First-principles data

When Ir$_3$OsP$_3$Te$_3$Se$_2$ (space group R3) is calculated with r2SCAN+rVV10, the density is 10.58 g/cc, the energy relative to competing phases is 133 meV per atom and the cohesive energy (E$_{coh}$) is 5.02 eV per atom.
When CuPt2SnO7 (space group P-1) is calculated with r2SCAN+U, the density is 9.20 g/cc and the energy relative to competing phases is 75 meV per atom.
We ran r2SCAN+rVV10 on Al$_3$AsSe$_2$S (space group Cm) and found that its density is 3.47 g/cc, its energy relative to competing phases is 21 meV per atom and its cohesive energy (E$_{coh}$) is 4.18 eV per atom.
We ran DFT (r2SCAN) on K$_2$S$_2$O$_6$ (space group P321) and found that its density is 2.28 g/cc, its energy relative to competing phases is 27 meV per atom and its cohesive energy (E$_{coh}$) is 4.24 eV per atom. As measured, it has a density of 2.27 g/cm³ (hexagonal).
When LiNbRhGa (space group F-43m) is calculated with DFT (r2SCAN), the density is 7.98 g/cc, the energy relative to competing phases is -73 meV per atom and the cohesive energy (E$_{coh}$) is 4.65 eV per atom.
When Zn$_4$In$_2$As$_3$I$_5$ (space group Cmm2) is calculated with r2SCAN+rVV10, the density is 5.15 g/cc, the energy relative to competing phases is 40 meV per atom and the cohesive energy (E$_{coh}$) is 2.50 eV per atom.
When HfPo$_2$Te$_3$ (space group Cmcm) is calculated with rev-vdW-DF2, the density is 7.76 g/cc and the density of states at the Fermi level is 0.10 per eV per atom.
We ran DFT (r2SCAN) on K$_2$SrBeI$_4$Br$_2$ (space group C2/c) and found that its density is 3.31 g/cc, its energy relative to competing phases is 42 meV per atom and its cohesive energy (E$_{coh}$) is 3.08 eV per atom.
When Sn3GeO4 (space group P4mm) is calculated with DFT (r2SCAN), the density is 6.04 g/cc, the energy relative to competing phases is 118 meV per atom and the cohesive energy (E$_{coh}$) is 4.41 eV per atom.
When Zn2NiTi3O9 (space group P-3) is calculated with DFT (r2SCAN), the density is 5.18 g/cc, the energy relative to competing phases is 17 meV per atom and the cohesive energy (E$_{coh}$) is 5.74 eV per atom.
When hexagonal sodium scandium sulfide NaSc3S4 (space group P63mc, no. 186) is calculated with r2SCAN+rVV10, the density is 3.17 g/cc, the energy relative to competing phases is 21 meV per atom, the cohesive energy (E$_{coh}$) is 5.34 eV per atom and the density of states at the Fermi level is 0.33 per eV per atom.
When LiGaO$_2$ (lithium gallium oxide) (space group I-42d) is calculated with DFT (r2SCAN), the density is 4.21 g/cc, the energy relative to competing phases is 17 meV per atom and the cohesive energy (E$_{coh}$) is 4.72 eV per atom. Measurements on LiGaO2 (orthorhombic, Pna21) find a density of 4.175 g/cm³.
When Li$_2$In$_4$Se$_4$S (space group P-3m1) is calculated with r2SCAN+rVV10, the density is 4.79 g/cc, the energy relative to competing phases is 24 meV per atom and the cohesive energy (E$_{coh}$) is 3.37 eV per atom.
When Sr$_3$Ca$_6$Sn$_2$GeS$_{12}$ (space group P3m1) is calculated with r2SCAN+rVV10, the density is 3.41 g/cc, the energy relative to competing phases is 32 meV per atom and the cohesive energy (E$_{coh}$) is 4.75 eV per atom.
When CrCoGa2 (space group P21/c) is calculated with DFT (r2SCAN), the density is 7.49 g/cc, the energy relative to competing phases is 89 meV per atom, the cohesive energy (E$_{coh}$) is 3.54 eV per atom and the density of states at the Fermi level is 0.51 per eV per atom.
When Tl$_2$O (thallium oxide) (space group Fd-3m) is calculated with DFT (r2SCAN), the density is 10.27 g/cc, the energy relative to competing phases is 18 meV per atom and the cohesive energy (E$_{coh}$) is 2.98 eV per atom. Experimentally, Tl2O (R-3m) has a cohesive energy of 2.69 eV per atom (heats of formation). Experimentally, Tl2O (rhombohedral, R-3m) has a density of 10.36 g/cm³.
We ran DFT (r2SCAN) on ZrNbC$_2$ (zirconium niobium carbide) (space group P4/mmm) and found that its density is 7.13 g/cc, its energy relative to competing phases is 40 meV per atom, its cohesive energy (E$_{coh}$) is 7.64 eV per atom and its density of states at the Fermi level is 0.29 per eV per atom.
We ran DFT (r2SCAN) on Na$_2$W$_2$O$_7$ (sodium tungsten oxide) (space group Pnma) and found that its density is 6.27 g/cc, its energy relative to competing phases is 12 meV per atom and its cohesive energy (E$_{coh}$) is 5.78 eV per atom.
We ran DFT (r2SCAN) on CuNb$_2$BSe$_2$ (space group P3m1) and found that its density is 7.03 g/cc, its energy relative to competing phases is 121 meV per atom, its cohesive energy (E$_{coh}$) is 5.36 eV per atom and its density of states at the Fermi level is 0.17 per eV per atom.
When FeNiB$_2$ (iron nickel boride) (space group Amm2) is calculated with DFT (r2SCAN), the density is 7.10 g/cc, the energy relative to competing phases is -7 meV per atom, the cohesive energy (E$_{coh}$) is 5.69 eV per atom and the density of states at the Fermi level is 0.28 per eV per atom.
When Pb$_3$HgTi$_4$O$_{12}$ (lead mercury titanium oxide) (space group I4mm) is calculated with DFT (r2SCAN), the density is 7.78 g/cc, the energy relative to competing phases is 33 meV per atom and the cohesive energy (E$_{coh}$) is 5.50 eV per atom.
When CsLi$_{11}$B$_2$P$_2$(PO$_4$)$_4$ (space group Imm2) is calculated with r2SCAN+rVV10, the density is 2.42 g/cc, the energy relative to competing phases is 116 meV per atom and the cohesive energy (E$_{coh}$) is 4.97 eV per atom.
When Li$_{14}$Mg$_4$Cd$_2$ZnSi$_7$Te$_{28}$ (space group I-4) is calculated with DFT (r2SCAN), the density is 4.10 g/cc, the energy relative to competing phases is 2 meV per atom and the cohesive energy (E$_{coh}$) is 3.00 eV per atom.
When Fe$_4$O$_5$ (iron oxide) (space group Cmcm) is calculated with r2SCAN+U, the density is 5.57 g/cc and the energy relative to competing phases is 68 meV per atom.